HSE06 gives Na2ZnBr2I2 (P1) (cell parameters taken from Ag2ZnBr2I2) a theoretical Eg of 4.41 eV.

HSE06 predicts that zinc silicon diphosphide (ZnSiP2) (Pna2_1) has a theoretical Eg of 2.27 eV. Measurements on ZnSiP2 (chalcopyrite, I-42d) find a band gap of 2.07 eV (298 K, pseudodirect, possibly indirect).

Tersoff (force field) gives ordered Si0.5Ge0.5 (P4_322) a volume of 21.3 Å3/atom.

MACE-MPA-0 (machine-learned potential) gives MnCu3Al2 intermetallic (P4/mmm) (remark: not the ground state) a Voigt–Reuss–Hill shear modulus of 33.24 GPa, an E_VRH of 91.67 GPa, an elastic stiffness c11 of 131.0 GPa, an elastic stiffness c12 of 124.2 GPa, an elastic stiffness c13 of 119.1 GPa and an elastic stiffness c33 of 152.5 GPa.

r2SCAN gives hafnium niobium indium carbide (HfNbInC) (P-3m1) an elastic stiffness c33 of 273.4 GPa, an elastic stiffness c44 of 101.8 GPa, a Hill-averaged Poisson ratio of 0.221, a longitudinal sound velocity vl (polycrystalline) of 5.438 km s⁻¹, a transverse wave speed cT in a polycrystalline solid of 3.254 km s⁻¹ and a ΘD (elastic) of 419.7 K.

PBEsol predicts that CrRuIr2 (P4/mmm) has a longitudinal sound velocity vl (polycrystalline) of 6.164 km s⁻¹, a transverse wave speed cT in a polycrystalline solid of 3.653 km s⁻¹ and a ΘD (elastic) of 508.5 K.

LDA gives Ni2Ti3Cu3Al2 (Pm) (remark: doubtful: it includes the strain energy of another functional's geometry) an E_f of -0.21 eV per atom.

LDA predicts that ordered Ga2.5Al0.5NAs2 (Cm) (uniaxially strained by -3% along [001]) has a theoretical Eg of 0.00 eV.